Simulation summary

DFT-HSE06 gives Y-doped polar orthorhombic (Pca2_1) Hf0.5Zr0.5O2 with Y on 6.25% of cation sites, compensating vacancies on 1.56% and uncompensated vacancies on 3.12% of the O sites (fully relaxed Hf15Zr15Y2O61 supercell, one special quasi-random structure) (remark: not checked against measurements) a mean static dielectric constant at fixed strain of 23.2, an orientationally averaged ε∞ of 4.83, a κ along the long axis a (static, fixed strain) of 19.8, a clamped static relative permittivity along b of 24.2 and a static dielectric constant parallel to the polarization axis c at constant strain of 25.6. B3LYP-D4/C-PCM predicts that Si–Cl bond scission in SiCl(OH)2-Cl by F⁻(aq) (associative pathway, 3 additional explicit waters, etchant concentration 1 mol/L) (remark: this method missed its lab check) has a Gibbs free energy increase at 25 °C between the two points that define the ωB97M-V barrier of 40.0 kJ mol⁻¹. r²SCAN with semicore states predicts that an O atom (bonded to 3 In and 1 Ga at 1.84 to 2.41 Å) in a-InGaZnO (In:Ga:Zn = 1:3:2) (non-defective cell, melt-quench realization 3) (remark: such values missed their lab check; a learned potential made the glass) has an oxygen-17 quadrupolar coupling C_Q of -2.62 MHz. ωB97X-D3(BJ) gives gaseous SbO(OH)⁺ (doublet, cation of: hydroxooxoantimony) a shortest central atom–ligand distance d(Sb–O) of 1.871 Å, a longest centre–ligand distance r_max(Sb–O) of 1.920 Å and a bond angle ∠(O–Sb–O) of 96 degrees. r²SCAN + transition-state theory with a kT/h prefactor predicts that a regular Si-O bond near the interface of monoclinic HfO2(001) on amorphous SiO2 (0.6 Å into the amorphous SiO2 from interface 1, total charge 0, reaction: Si-O + H2O → Si-OH + H-O) (remark: one path at one site in one model; the bonds that change differ from those named; not checked against measurements) has a base-10 logarithm of the zero-point-corrected forward rate in s⁻¹ at 125 °C of -3.6, a base-10 logarithm of the zero-point-corrected forward rate in s⁻¹ at 400 °C of 3.4, a log10(k_rev/s⁻¹) with zero-point energy correction at 125 °C of -3.5 and a log10(k_rev/s⁻¹) with zero-point energy correction at 400 °C of 3.4. transition-state theory on ωB97M(2)//PBE0-D3(BJ) predicts that the gas-phase reaction SiHMe(OEt)2 + HF → SiMeF(OEt)2 + H2 (remark: not checked against measurements; the barrier from the reactants' complex may be much higher) has a base-10 logarithm of the per-molecule reaction rate in s⁻¹ at 200 °C and p(co-reactant) = 100 Pa of -9.2, a base-10 logarithm of the per-molecule reaction rate in s⁻¹ at 300 °C and p(co-reactant) = 100 Pa of -7.2 and a base-10 logarithm of the per-molecule reaction rate in s⁻¹ at 400 °C and p(co-reactant) = 100 Pa of -5.8. ωB97M-V without VV10//ωB97X-D3(BJ) gives gaseous SiMe2Cl2 (name: dichlorodimethylsilane) (remark: not checked against measurements) an average static electronic dipole polarizability of 11.5 Å^3. DFT-r2SCAN predicts that hcp-Re symmetric tilt GB, GB plane (30-32), tilt axis [1-210] has a radius of the largest interstitial hole, to the nearest nucleus of 2.15 Å.